Computed values

| Formula | Case | Method | Remark | Molecular adsorption energy (negative if bound) [eV] |
|---|---|---|---|---|
| clean ruthenium (0001) surface | MoO2Cl2 adsorbed on a full inhibitor layer of (dimethylamino)trimethylsilane (bound by SiMe3(NMe2) → SiC5H14N* + ½ H2; 1.9 per nm²), less one molecule per cell,, 1.57 nm² supercell | optB88-vdW//r2SCAN+rVV10 | not checked against measurements | -3.13 |
| amorphous SiO2 with 4.1 OH per nm² | triethylaluminium adsorbed on a full inhibitor layer of (dimethylamino)trimethylsilane (bound by SiMe3(NMe2) + H* → SiC3H9* + C2H7N; 2.8 per nm²), 1.45 nm² cell | optB88-vdW//r2SCAN+rVV10 | not checked against measurements; one patch of a glass that a learned potential made; the slab has a lower form | -0.87 |
| amorphous Si3N4 with 4.3 NH2 and 4.3 NH per nm² | butanal adsorbed, 1.16 nm² cell | optB88-vdW//r2SCAN+rVV10 | not checked against measurements; one patch of a glass that a learned potential made; the slab has a lower form | -0.80 |
| clean tungsten (110) surface | tetrakis(dimethylamido)hafnium adsorbed on a full inhibitor layer of chlorotrimethylsilane (bound by SiMe3Cl → SiC3H9* + Cl*; 2.0 per nm²), less one molecule per cell,, 1.48 nm² supercell | rev-vdW-DF2//r2SCAN+rVV10 | not checked against measurements; the inhibitors move aside, over an unknown barrier | -2.01 |